First-principles data

[hybrid DFT (HSE06)] PtPd9Bi2 (P4/mmm, No. 123), neutral vacant bismuth site, 24-atom cell, from the pure elements (remark: doubtful: it includes the strain energy of another functional's geometry): formation enthalpy = 3.3 eV
[WC] MgSc2GeO6 (R3), neutral Mg-on-Sc antisite (site 1 of 2), 40-atom cell, from the pure elements (remark: doubtful: it includes the strain energy of another functional's geometry): formation enthalpy = 4.8 eV
[DFT-PBEsol] Sr4Hf3TiO12 (P-1, No. 2), neutral vacant strontium site (8-fold site), 40-atom cell, from the pure elements (remark: doubtful): formation enthalpy = 8.9 eV
[SOGGA11] PtSTe (C2/m), neutral Pt-on-Te antisite, 36-atom cell, from the pure elements (remark: doubtful: it includes the strain energy of another functional's geometry): formation enthalpy = 1.4 eV
[DFT (r2SCAN)] Y3PtAl3Ge2 (P-62m, No. 189), neutral interstitial platinum, 27-atom cell, from the pure elements: formation enthalpy = 1.8 eV
[DFT (LDA)] SrMg2WN4 (Pmn21, No. 31), neutral vacant magnesium site, 32-atom cell, from the pure elements (remark: doubtful: it includes the strain energy of another functional's geometry): formation enthalpy = 6.4 eV
[optPBE-vdW] Ca2Cu4Zn3Al (P-4m2, No. 115), neutral antisite copper on the zinc sublattice (4-fold site), 30-atom cell, from the pure elements (remark: doubtful: it includes the strain energy of another functional's geometry): formation enthalpy = 0.2 eV
[WC] Y2Sc2In3N7 (R3m), neutral Sc-on-Y antisite (site 1 of 2), 42-atom cell, from the pure elements (remark: doubtful: it includes the strain energy of another functional's geometry): formation enthalpy = -0.3 eV
[MACE-MPA-0 (machine-learned potential)] In7N2PAs4 (Imm2), neutral N vacancy (site 1 of 2), 28-atom cell, from the pure elements: formation enthalpy = 0.0 eV
[DFT-PBEsol] GaAl2PSb2 (Cm), neutral Sb-on-P antisite, 30-atom cell, from the pure elements: formation enthalpy = 0.7 eV
[r2SCAN-L] HfZr2TiN4 (P3m1, No. 156), neutral antisite hafnium on the titanium sublattice, 32-atom cell, from the pure elements (remark: doubtful: it includes the strain energy of another functional's geometry): formation enthalpy = -0.4 eV
[MACE-MPA-0 (machine-learned potential)] Nb2Ru3Sn2 (R3m, No. 160), neutral interstitial ruthenium, 28-atom cell, from the pure elements: formation enthalpy = 0.3 eV
[DFT-PBEsol] Y8Sb3PTe4 (R-3m, No. 166), neutral vacant antimony site, 32-atom cell, from the pure elements: formation enthalpy = 3.3 eV
[DFT (LDA)] Sb3AsTe3 (C2/m), neutral Te-on-Sb antisite (site 3 of 3), 42-atom cell, from the pure elements (remark: doubtful: it includes the strain energy of another functional's geometry): formation enthalpy = 0.9 eV
[HSE06+D3(BJ)] Hf3PtS4Te4 (P2/m, No. 10), neutral vacant tellurium site (site 2 of 2), 24-atom cell, from the pure elements (remark: doubtful: it includes the strain energy of another functional's geometry): formation enthalpy = 3.3 eV
[MS1] W3MoS5Te3 (P3m1, No. 156), neutral vacant sulfur site (site 1 of 5), 36-atom cell, from the pure elements (remark: doubtful: it includes the strain energy of another functional's geometry): formation enthalpy = 3.4 eV
[DFT-PBEsol] Ga5N2As3 (C2, No. 5), neutral vacant gallium site (site 1 of 3), 30-atom cell, from the pure elements: formation enthalpy = 3.1 eV
[optB88-vdW] Pd2AgSn (P4/mmm, No. 123), neutral vacant silver site, 32-atom cell, from the pure elements (remark: doubtful: it includes the strain energy of another functional's geometry): formation enthalpy = -0.1 eV
[DFT (r2SCAN)] In6GaSb7 (P1, No. 1), neutral vacant antimony site (site 1 of 7), 28-atom cell, from the pure elements (remark: doubtful: it includes the strain energy of another functional's geometry): formation enthalpy = 2.6 eV
[DFT (r2SCAN)] Pd7AgSe2 (I4/mmm), neutral Se vacancy, 30-atom cell, from the pure elements: formation enthalpy = 1.6 eV
[DFT (r2SCAN)] La2Pt3NiIn2 (P3m1, No. 156), neutral vacant indium site (next to 6 Pt), 32-atom cell, from the pure elements: formation enthalpy = 2.0 eV
[DFT-PBEsol] Li2SO4 (Cmcm, No. 63), neutral vacant lithium site (4-fold site), 42-atom cell, from the pure elements: formation enthalpy = 5.1 eV
[PET-MAD-S 1.6 (machine-learned potential)] In7P5Sb2 (P1, No. 1), neutral hydrogen interstitial, 28-atom cell, from the pure elements: formation enthalpy = 0.9 eV
[DFT-PBEsol] ZrIr (P21/m, No. 11), neutral antisite zirconium on the iridium sublattice (14-fold site), 32-atom cell, Ir-rich: formation enthalpy = 4.0 eV
[DFT-PBEsol] Ca3Pd2 (R-3, No. 148), neutral vacant calcium site (4-fold site), 30-atom cell, Ca-rich: formation enthalpy = 2.3 eV
[rSCAN] Ba4Sb3 (I-43d, No. 220), neutral interstitial antimony, 28-atom cell, Ba-rich (remark: doubtful: it includes the strain energy of another functional's geometry): formation enthalpy = 2.8 eV
[SevenNet-l3i5 (machine-learned potential)] Sr2SnGe2 (P4/mbm, No. 127), neutral antisite tin on the germanium sublattice, 30-atom cell, from the pure elements (remark: doubtful: the cell's symmetry or starting geometry may have kept it from a lower structure): formation enthalpy = 0.0 eV
[DFT (LDA)] ScPt7 (Fm-3m, No. 225), neutral antisite scandium on the platinum sublattice (next to 12 Pt), 32-atom cell, Sc-rich (remark: doubtful: it includes the strain energy of another functional's geometry): formation enthalpy = -4.7 eV
[DFT (r2SCAN)] Ca2Cu4AlGe3 (P-4m2, No. 115), neutral vacant copper site (site 3 of 3), 30-atom cell, from the pure elements: formation enthalpy = 1.0 eV
[DFT (LDA)] Li2PbGeS3Se (Cm, No. 8), neutral antisite germanium on the lead sublattice, 32-atom cell, from the pure elements (remark: doubtful: it includes the strain energy of another functional's geometry): formation enthalpy = 1.1 eV
[optB88-vdW] W7Mo (Im-3m), neutral W vacancy (next to 2 Mo and 6 W), 32-atom cell, Mo-rich (remark: doubtful: it includes the strain energy of another functional's geometry): formation enthalpy = 3.0 eV
[MACE-MPA-0 (machine-learned potential)] In6Ga (C2/m, No. 12), neutral vacant gallium site, 28-atom cell, In-rich (remark: doubtful: it relaxed to a cell whose proportions differ from the given one's by over 8%): formation enthalpy = 0.3 eV